Simulation summary

We ran r2SCAN+rVV10//rev-vdW-DF2 on the reaction N2H4* → 2 NH2* on Ir(111) precovered with 1.2 (MeCp) per nm² (supercell area of 1.61 nm²) (remark: the same calculation in rev-vdW-DF2 missed its lab check on clean surfaces' barriers; any barrier to entering the layer is left out) and found that its transition-state level on the energy profile, with the gas-phase reactant as zero is -1.29 eV.
We ran RPBE//rev-vdW-DF2 on the reaction SiCl2I2* → SiCl2I* + I* on Si/Ti-terminated C54-TiSi2(131) (axes a < b < c) (remark: it probably has a faster way to split) and found that its transition-state level on the energy profile, with the gas-phase reactant as zero is -1.00 eV.
We ran rev-vdW-DF2 on MoO2Cl2* dissociation into MoO2Cl* and Cl* on the Si-terminated (112) surface of tetragonal MoSi2 with 7.3 preadsorbed H atoms per nm² (supercell area of 1.24 nm²) (remark: this method missed its lab check on clean surfaces' barriers; the surface itself rearranges; the layer rearranges into a higher form than its reference, and a lower one may exist) and found that its transition-state level on the energy profile, with the gas-phase reactant as zero is -2.72 eV and its TS energy shift, covered minus clean surface, gas-referenced is 0.05 eV.
We ran rev-vdW-DF2 on the reaction AlH2(EtCp)* → AlH2* + (EtCp)* on Al/Ir-terminated IrAl(110) (remark: this method missed its lab check; the path may rise further; only an estimate, as no saddle converged) and found that its transition-state level on the energy profile, with the gas-phase reactant as zero is -3.33 eV.